Calculated properties

crystal; case; functional; remark; result
Pd on W's site in amorphous WN; mean over sites; PBEsol on r2SCAN geometries; "not checked against measurements; a learned potential made the glass"; energy of substitution with Pd and W chemical potentials taken from the bulk elements 1.26 eV
single sulfur atom substituted into the molybdenum lattice 2.1 Å beneath the (110) face; -; BEEF-vdW on rescaled rev-vdW-DF2 geometries; the same calculation in rev-vdW-DF2 missed its lab check on pure metals; "formation energy of substitutional S on the Mo site relative to H2S(g) − H2(g) and Mo(s) 1.46 eV; segregation energy ΔE_seg referenced to a like site 4.4 Å beneath the surface (negative values favour this site) 0.15 eV"
substitutional B at the Zr site 1.1 Å below the Si-terminated ZrSi2(021) surface; axes c < a < b, B relaxes off the site; r2SCAN+rVV10 on rescaled rev-vdW-DF2 geometries; "the same calculation in rev-vdW-DF2 missed its lab check on pure metals; metastable, as a structure with a displaced host atom lies over 1 eV lower"; formation energy of substitutional B at the Zr site relative to BH3(g) − 3/2 H2(g) and Zr(s) 3.87 eV
substitutional Sn at the Al site 4.3 Å below the Al/Rh-terminated RhAl(110) surface; -; BEEF-vdW on rescaled rev-vdW-DF2 geometries; the same calculation in rev-vdW-DF2 missed its lab check on pure metals; energy to substitute tin for aluminum, with solid α-tin and solid aluminum as reservoirs 2.14 eV
single molybdenum atom substituted into the rhodium lattice 5.2 Å beneath the (110) face; -; rev-vdW-DF2; this method missed its lab check on pure metals; E_sub (Mo replacing Rh, solid Mo and Rh as references) -1.02 eV
one Mg atom replacing one Si atom 0.6 Å under the Si-terminated (111) face of TiSi2 in the C54 structure; a < b < c setting, Mg relaxes off-site; rev-vdW-DF2; "this method missed its lab check on pure metals; the clean surface is partly reconstructed"; "E_sub (Mg replacing Si, solid Mg and Si as references) 0.65 eV; segregation energy ΔE_seg referenced to a like site 4.4 Å beneath the surface (negative values favour this site) -0.70 eV"
As in place of one N atom 4.8 Å below the N-terminated ε-TaN(10-11) surface; -; rev-vdW-DF2; this method missed its lab check on pure metals; substitution energy (As taken from gaseous AsH3 minus 3/2 H2, N returned to gaseous NH3 minus 3/2 H2) 4.67 eV
single boron atom substituted into the ruthenium lattice 2.1 Å beneath the (0001) face; -; BEEF-vdW on rescaled rev-vdW-DF2 geometries; the same calculation in rev-vdW-DF2 missed its lab check on pure metals; "formation energy of substitutional B at the Ru site relative to BH3(g) − 3/2 H2(g) and Ru(s) 0.74 eV; segregation energy ΔE_seg referenced to a like site 4.2 Å beneath the surface (negative values favour this site) -0.38 eV"